Computed values

[HSE06] diamond cubic Si, substitutional iron dopant, charge +1, spin 3/2, about Cs symmetry, nucleus: Si with 3 Si at 2.33 to 2.37 Å and 1 Fe at 2.36 Å, 2.36 Å from the atom with the most spin (remark: not fully relaxed; may be spin-contaminated; not a gapped ground state in this method; sensitive to the k-mesh): site spin magnetisation (Voronoi-cell integration) = 0.002 electrons, s-projected spin magnetization within the atom's PAW sphere = -0.004 electrons, p contribution to the site's PAW-sphere spin magnetisation = -0.014 electrons, integrated d spin density inside the atomic PAW sphere = 0.001 electrons
[HSE06] 4H-SiC [P63mc], Cl on C's site, 4H polytype, charge +2, spin 1/2, on the hexagonal site of C, about Cs symmetry, nucleus: Si with 4 C at 1.88 to 1.90 Å and 1 Si at 2.62 Å, 2.62 Å from the atom with the most spin, mean of 2 alike: site spin magnetisation (Voronoi-cell integration) = 0.051 electrons, s-projected spin magnetization within the atom's PAW sphere = 0.003 electrons, p contribution to the site's PAW-sphere spin magnetisation = 0.001 electrons, integrated d spin density inside the atomic PAW sphere = 0.013 electrons
[HSE06] monoclinic HfO2, interstitial hydrogen neighboring interstitial nitrogen, charge +1, spin 1/2, about C1 symmetry, nucleus: Hf with 7 O at 2.03 to 2.30 Å and 1 N at 2.86 Å, 2.86 Å from the atom with the most spin (remark: this charge is never the stable one): site spin magnetisation (Voronoi-cell integration) = 0.004 electrons, p contribution to the site's PAW-sphere spin magnetisation = 0.001 electrons, integrated d spin density inside the atomic PAW sphere = 0.003 electrons